Simulation summary

HfCoPdIn [P4/nmm, No. 129] by MACE-MPA-0 (machine-learned potential) => energy relative to the F-43m ordering -60.26 meV/atom
WCo7 [Fm-3m, No. 225], +2% biaxial strain in the (001) plane by v2-sregTM => magnetic moment 1.04 Bohr magnetons per atom
Ba2Pt6Si [C2/m, No. 12], on the lattice of Ca2Pt6Si by HSE06 hybrid DFT => near-Fermi-level density of states (DOS, window half-width ≈ 0.2 eV) 0.211 states/eV per atom
TlUF6 [R-3, No. 148] by r2SCAN meta-GGA => cell volume per atom 16.9 Å^3/atom
MgTi2B6 [P6/mmm, No. 191] by TPSS => cell volume per atom 8.7 Å^3/atom
MgIn2Se2Te2 [C2, No. 5] by SevenNet-0 (machine-learned potential) => modulus of rigidity (Hill average) 10.72 GPa, isotropic Young's modulus in the Voigt–Reuss–Hill (VRH) scheme 27.86 GPa, Poisson's ratio (Hill) 0.299, polycrystalline longitudinal sound velocity 2.795 km/s, polycrystalline shear wave velocity 1.496 km/s, Θ_D (elastic) 155.0 K
Rh7Tl [Fm-3m, No. 225] by HSE06 hybrid DFT (remark: doubtful: the k-mesh, or the interpolation on it, may be too coarse) => near-Fermi-level density of states (DOS, window half-width ≈ 0.2 eV) 0.807 states/eV per atom
potassium hexafluorotantalate (KTaF6) [R-3m, No. 166] by r2SCAN+rVV10 (remark: doubtful: it includes the strain energy of another functional's geometry) => formation energy -3.44 eV/atom
Ag2Cu3Al5 [Cm, No. 8], -2.4% biaxial strain in the (100) plane by r2SCAN meta-GGA => near-Fermi-level density of states (DOS, window half-width ≈ 0.2 eV) 0.217 states/eV per atom, mean in-plane stress σ_∥ (positive = tensile) -5.434 GPa
Mn6FeGaO2 [Fm-3m, No. 225] by HSE06 hybrid DFT => magnetic moment 2.62 Bohr magnetons per atom
SiSn [P3m1] by revTPSS => direction-averaged hole mass m_h (harmonic mean) 0.106 m_0
C7H4Cl2O [P2_1, No. 4], +3% biaxial strain in the (001) plane by r2SCAN+D3(BJ) (remark: doubtful: the result may have an error that comes from the set-up or the analysis) => m_e* 3.88 m_0
In2CuSn [Fm-3m], at 4 GPa by optB88-vdW (remark: doubtful) => Fermi-surface average of v_F 8.125 10⁵ m/s
indium niobate (InNbO4) [P-1, No. 2] by HSE06 hybrid DFT => calculated density 6.543 g/cc, average nearest-neighbor distance ⟨d_NN⟩ 1.972 angstrom, unit cell dimension a 7.016 angstrom, unit-cell edge length b 7.101 angstrom, lattice parameter c 7.212 angstrom
CaHgAs [C2/m, No. 12] by HSE06 hybrid DFT (remark: doubtful) => computed minimum direct band gap 1.089 eV
Hf3S2Te4 [P3m1, No. 156] by TM => computed bandgap 0.00 eV
SbSe2 [C2/m, No. 12], started as C2 by SCAN0 (remark: doubtful: it includes the strain energy of another functional's geometry) => E − E(C2/m) 0.24 meV/atom
CsGeSbI6 [P-31m, No. 162] by PET-OMAD-S+D3(BJ) (machine-learned potential) => cell volume per atom 40.7 Å^3/atom
TiNi5Cu2 [I4/mmm, No. 139], -1.6% biaxial strain in the (001) plane by r2SCAN+rVV10 => cell volume per atom 10.9 Å^3/atom
SrBi2SnO6 [R3, No. 146], -1.6% biaxial strain in the (10-10) plane by PET-OMAD-S (machine-learned potential) => strain energy 1.469 meV/atom, mean in-plane stress σ_∥ (positive = tensile) -0.910 GPa
CoCu2 [P2_1/m, No. 11] by EAM (force field) (remark: not the ground state) => modulus of rigidity (Hill average) 57.62 GPa, isotropic Young's modulus in the Voigt–Reuss–Hill (VRH) scheme 150.1 GPa, highest Gamma-point phonon wavenumber of the calculated cell 293.4 cm⁻¹, Poisson's ratio (Hill) 0.303, polycrystalline longitudinal sound velocity 4.784 km/s, polycrystalline shear wave velocity 2.546 km/s
Hg3PbTe4 [Pm-3m, No. 221] by TM => cell volume per atom 28.9 Å^3/atom
Ag3AsO3 [R3c, No. 161], +1.5% biaxial strain in the (0001) plane, other dimensions held by r2SCAN meta-GGA => m_e* 1.09 m_0
Sc3As2Se [C2/m, No. 12], C2/m order by DFT-LDA (remark: doubtful: it includes the strain energy of another functional's geometry) => energy relative to the Immm ordering 0.105 meV/atom
Ti2Co4InAl [P4/mmm, No. 123] by MACE-MPA-0 (machine-learned potential) => bulk elastic modulus 158 GPa
TaFeGa5 [P4/mmm] by DFT (PBEsol) => near-Fermi-level density of states (DOS, window half-width ≈ 0.2 eV) 0.516 states/eV per atom
SnSc2Se2Te2 [Imm2, No. 44] by r2SCAN meta-GGA => direction-averaged hole mass m_h (harmonic mean) 0.206 m_0
Al2Bi2Se5 [P-3m1, No. 164] by DFT-LDA => near-Fermi-level density of states (DOS, window half-width ≈ 0.2 eV) 0.295 states/eV per atom
NiVO4 [Imma, No. 74], -1.2% biaxial strain in the (001) plane by DFT (PBEsol) => near-Fermi-level density of states (DOS, window half-width ≈ 0.4 eV) 0.498 states/eV per atom, largest local spin magnetic moment μ_spin 0.000 μ_B
Ti4AlC2Se [P-6m2] by AM05 (remark: doubtful: it includes the strain energy of another functional's geometry) => formation energy -0.94 eV/atom
Ni8Cd [I4/mmm] by SCAN+rVV10 => magnetic moment 0.57 Bohr magnetons per atom
BaSr2O3 [C2/c, No. 15] by MACE-MPA-0 (machine-learned potential) => formation energy -2.75 eV/atom